| formula | space group | theory | remark | net magnetic moment [μB/atom] |
|---|---|---|---|---|
| TmAgS₂ | Pmc2₁ | r2SCAN+rVV10 | 4f moments left out | 0.00 |
| LiSrP | P63/mmc | r2SCAN+rVV10 | - | 0.00 |
| MgIn2Te3 | I4/mmm | r2SCAN+rVV10 | - | 0.00 |
| WAl₃ | C2/m | r²SCAN | - | 0.00 |
| Na₃SrAu | Pmmn | r2SCAN+rVV10 | - | 0.00 |
| KZn(SO4)Cl | P-1 | r²SCAN | - | 0.00 |
| TlPbCl₃ | R3c | r2SCAN+rVV10 | - | 0.00 |
| NH₄BiI₄ | C2 | HSE06+D3 | - | 0.00 |
| Ti₃Cu | P4/mmm | r²SCAN | - | 0.00 |
| In3AsSe3 | P63mc | r2SCAN+rVV10 | - | 0.00 |
| BaMgSb₂ | I4/mmm | r2SCAN+rVV10 | - | 0.00 |
| Rb₃BN₂ | C2/c | r²SCAN | - | 0.00 |
| ordered Ba₀.₅Sr₀.₅TiO₃ | Amm2 | r2SCAN+rVV10 | - | 0.00 |
| Cs₃Cu₄Se₄ | Pm | r2SCAN+rVV10 | - | 0.00 |
| Ba₂AgPH₂ | P6₃/mmc | r²SCAN | - | 0.00 |
| RbBi₂F₇ | Cmm2 | r²SCAN | - | 0.00 |
| Mn2In2O7 | Fd-3m | r2SCAN+U | - | 0.55 |
| Bi₂S₃ | R-3m | r2SCAN+rVV10 | - | 0.00 |
| K₃AuCd₂Sn₂ | C2/m | r2SCAN+rVV10 | - | 0.00 |
| LiHfCoSn | F-43m | r2SCAN+rVV10 | - | 0.00 |
| PdBrCl | P2₁/c | r2SCAN+rVV10 | - | 0.00 |
| CaBe₂N₂ | I4/mcm | r²SCAN | - | 0.00 |
| HgPdCl₆ | R-3c | r2SCAN+rVV10 | - | 0.00 |
| Rh₃Te₄ | C2/m | r2SCAN+rVV10 | - | 0.00 |
| RbHgGeF6 | C2/m | HSE06 | - | 0.00 |
| SrAlSi | P6₃/mmc | PBEsol | - | 0.00 |
| KBa₄Zn₂Al₃Bi | P-6m2 | r²SCAN | - | 0.00 |
| Be4PbAs3 | P4/mmm | r²SCAN | - | 0.00 |
| BaRh₄Sb₁₂ | Im-3 | r²SCAN | - | 0.00 |
| NiSnSe | Pca2₁ | r2SCAN+rVV10 | - | 0.00 |
| CaCuIn₂ | Cmcm | r2SCAN+rVV10 | - | 0.00 |
| In₄As₂Se₃ | P1 | r²SCAN | - | 0.00 |